crystal & symmetry & method & result \\
\hline
Mg2Au & P-62m & DFT-r2SCAN & bare intraband plasma frequency ħω_p 5.87 eV; minimum unscreened plasma energy over polarizations 5.77 eV; position of the lowest plasmon resonance 9.18 eV; plasmonic quality factor −ε1/ε2 at 633 nm 1.3; opaque-surface solar absorptance α_sol 19 %; light transmittance τv of a 10 nm layer 23 % \\
VWIr3 & P-1 & DFT-r2SCAN & bare intraband plasma frequency ħω_p 3.77 eV; minimum unscreened plasma energy over polarizations 3.37 eV; opaque-surface solar absorptance α_sol 34 %; light transmittance τv of a 10 nm layer 11 %; hyperbolic window width 0.00 eV; average interband dielectric loss factor ε″ over the 800–2500 nm band 66 \\
CoRuP & P4/nmm & DFT-r2SCAN & bare intraband plasma frequency ħω_p 2.52 eV; minimum unscreened plasma energy over polarizations 2.43 eV; opaque-surface solar absorptance α_sol 46 %; light transmittance τv of a 10 nm layer 15 %; hyperbolic window width 0.00 eV; average interband dielectric loss factor ε″ over the 800–2500 nm band 22 \\
InSnSb & Cm & r²SCAN+rVV10 & bare intraband plasma frequency ħω_p 6.36 eV; minimum unscreened plasma energy over polarizations 4.55 eV; position of the lowest plasmon resonance 13.44 eV; plasmonic quality factor −ε1/ε2 at 633 nm 0.76; opaque-surface solar absorptance α_sol 22 %; light transmittance τv of a 10 nm layer 12 % \\
CaInSnBi & Pmmm & r²SCAN+rVV10 & bare intraband plasma frequency ħω_p 7.09 eV; minimum unscreened plasma energy over polarizations 5.98 eV; position of the lowest plasmon resonance 12.07 eV; plasmonic quality factor −ε1/ε2 at 633 nm 0.96; opaque-surface solar absorptance α_sol 22 %; light transmittance τv of a 10 nm layer 22 % \\
ScZn2Al & Ama2 & DFT-r2SCAN & bare intraband plasma frequency ħω_p 4.76 eV; minimum unscreened plasma energy over polarizations 4.50 eV; position of the lowest plasmon resonance 14.22 eV; plasmonic quality factor −ε1/ε2 at 633 nm 0.27; opaque-surface solar absorptance α_sol 38 %; light transmittance τv of a 10 nm layer 23 % \\
YSc2Zr3N6 & C2/m & DFT-r2SCAN & bare intraband plasma frequency ħω_p 6.01 eV; minimum unscreened plasma energy over polarizations 5.93 eV; position of the lowest plasmon resonance 2.37 eV; width of the transparent region above the plasmon frequency 0.41 eV; plasmonic quality factor −ε1/ε2 at 633 nm 4.1; opaque-surface solar absorptance α_sol 31 % \\
Hf2MoIr & Fm-3m & DFT-r2SCAN & bare intraband plasma frequency ħω_p 5.47 eV; position of the lowest plasmon resonance 14.29 eV; opaque-surface solar absorptance α_sol 44 %; light transmittance τv of a 10 nm layer 22 %; average interband dielectric loss factor ε″ over the 800–2500 nm band 23 \\